Compound & Symmetry & System & Theory & Lattice constant c [Å] & Density [g/cm³] & Mean distance to the nearest neighbour [Å] & Shortest distance from Ge to its first shell of neighbours [Å] & Longest distance from Ge to its first shell of neighbours [Å] & Strain normal to the (10-10) plane [%] \\
\hline
Pb2GeSe3 & P-3m1 & +1% biaxial strain in the (10-10) plane & DFT-PBEsol & 10.42 & 7.658 & 2.929 & 2.827 & 2.844 & -0.880 \\